Compound  System  Functional  Remark  log10 of the uptake rate on oxidised TiN over that on HfO2 at 150 °C  log10 of the uptake rate on oxidised TiN over that on HfO2 at 250 °C  log10 of the uptake rate on oxidised TiN over that on HfO2 at 350 °C
TiN(111) bearing a full monolayer of O on the next N sites, one third of them capped with H, vs. amorphous HfO2 at 6.7 OH/nm²  initial uptake of tetrakis(dimethylamido)hafnium with no inhibitor, precursor partial pressure 10 Pa  transition-state theory on r²SCAN+rVV10 (no better than guessing on published processes)  this method missed its lab check on sticking probabilities; first steps on ideal surfaces, not a film's selectivity; one patch of a glass that a learned potential made; this approach missed its lab check on selectivity; uptake on oxidised TiN may be too high  0.0  0.0  0.0